Calculated properties

KSrAu2Sb2 [P-6m2]
functional: r2SCAN+rVV10
volume: 29.6 Å^3/atom

tetragonal SrZn2Ge2 [I4/mmm, no. 139]
functional: DFT (r2SCAN)
spectral bandwidth of optical hyperbolicity: 0.00 eV
chroma: 6
L*: 77
CIELAB a*: 4
b*: -4
smallest principal plasma frequency ħω_p: 2.99 eV

NaAlSeS [Pna21]
functional: DFT (r2SCAN)
high-frequency dielectric constant: 3.98

orthorhombic potassium oxalate [Cmmm, no. 65]
functional: hybrid DFT (HSE06)
calculated band-gap energy: 4.49 eV

rhombohedral La2SeI [R-3m, no. 166]
functional: r2SCAN+rVV10
mass per unit volume: 6.46 g/cm³
signed distance to the hull of all other phases (positive above): 52 meV/atom
atomization energy per atom: 4.88 eV atom⁻¹
total density of states (TDOS) at EF: 0.80 per eV per atom

TiPtGa [P63/mmc]
functional: r2SCAN+rVV10
current spin polarisation (positive for majority spin): 0.0 %
√⟨v_F²⟩: 4.05 10⁵ m/s
minimum plasma frequency over all directions: 3.44 eV
resistivity scaling figure of merit ρ0 × λ: 17.5 10⁻¹⁶ Ω m²
(ρλ)_min (best transport axis): 16.6 10⁻¹⁶ Ω m²
ρ × λ (worst-case axis): 18.1 10⁻¹⁶ Ω m²

orthorhombic lithium thiocyanate [Pnma, no. 62]
functional: GW (G0W0@r2SCAN)
calculated band-gap energy: 6.16 eV

monoclinic LaYBiO2 [C2/m, no. 12]
functional: r2SCAN+rVV10
current spin polarisation (positive for majority spin): 0.0 %
√⟨v_F²⟩: 11.07 10⁵ m/s
minimum plasma frequency over all directions: 0.10 eV
resistivity scaling figure of merit ρ0 × λ: 52.9 10⁻¹⁶ Ω m²
(ρλ)_min (best transport axis): 17.7 10⁻¹⁶ Ω m²
maximum Drude plasma frequency: 5.54 eV

hexagonal ScMo2C3 [P63/mmc, no. 194]
functional: DFT (r2SCAN)
volume: 10.8 Å^3/atom

Rb2SrGeSe4 [P21212]
functional: DFT (r2SCAN)
volume: 35.3 Å^3/atom

orthorhombic Na4TiSe4 [Pnma, no. 62]
functional: r2SCAN+rVV10
mass per unit volume: 3.33 g/cm³
signed distance to the hull of all other phases (positive above): 10 meV/atom
atomization energy per atom: 3.57 eV atom⁻¹

tetragonal LuBi2O4Br [P4/mmm, no. 123]
functional: hybrid DFT (HSE06)
calculated smallest direct gap: 2.78 eV

orthorhombic SrTlAs [Pnma, no. 62]
functional: r2SCAN+rVV10
calculated band-gap energy: 0.51 eV

orthorhombic rubidium metatitanate [Cmcm, no. 63]
functional: DFT (r2SCAN)
magnetic moment per atom: 0.00 Bohr magnetons per atom

hexagonal strontium oxide [P63/mmc, no. 194]
functional: the Bethe-Salpeter equation (on r2SCAN's bands)
Bethe-Salpeter binding energy Eb of the first singlet exciton: 0.624 eV
E(first bright exciton) − E(S1): 88 meV
total oscillator strength of the lowest bright exciton: 1.42 per nm³
oscillator strength f of the lowest-energy bright exciton, maximized over light polarization: 4.3 per nm³
singlet–triplet energy gap ΔEST: 33.6 meV

tetragonal CaNiGeH [P4/nmm, no. 129]
functional: DFT (r2SCAN)
mass per unit volume: 4.67 g/cm³
signed distance to the hull of all other phases (positive above): 30 meV/atom
atomization energy per atom: 3.81 eV atom⁻¹
total density of states (TDOS) at EF: 0.32 per eV per atom

orthorhombic ordered Sn0.5Si0.5O2 [Cmmm, no. 65]
functional: a calculation of effective masses (r2SCAN on HSE06's structure, without spin-orbit coupling)
mh* along the lightest direction: 1.34 m₀
largest principal effective mass of holes: 1.68 m₀
energy separation to the next band at the valence band maximum: 0.89 eV
smallest splitting between the lowest and next conduction bands near the conduction band minimum: 3.64 eV
smallest energy separation to the next band among states near the valence band maximum: 0.68 eV

LiScRhGe [F-43m]
functional: linear response in PBEsol
EPC constant λ: 0.53

monoclinic scandium oxyiodide [P21/c, no. 14]
functional: PBEsol, on the structure from r2SCAN+D4, of the electrons alone
index of refraction (GGA-PBEsol): 2.243
optical birefringence from the PBEsol functional: 0.266

ScTaN2 [P63/mmc]
functional: r2SCAN+rVV10
calculated band-gap energy: 0.00 eV

orthorhombic LiCaGe2 [Pnma, no. 62]
functional: PBEsol, from the Fermi surface
average unscreened plasma frequency: 2.85 eV

Cs2NbO3F [Amm2]
functional: r2SCAN+rVV10
volume: 18.3 Å^3/atom

tetragonal silver tetraiodomercurate
functional: r2SCAN+D4
smallest energy separation to the next band among states near the valence band maximum: 0.00 eV
mh* along the lightest direction: 0.94 m₀
largest principal effective mass of holes: 0.96 m₀
energy separation to the next band at the valence band maximum: 0.00 eV

tetragonal MnIrGa [I-4m2, no. 119]
functional: DFT (r2SCAN)
largest local moment: 3.75 Bohr magnetons
magnetic polarization J: 0.00 T
spin polarization ratio at the Fermi energy (absolute value): 0.0 %
lowest energy among non-FM spin configurations, referenced to FM: -283 meV per magnetic atom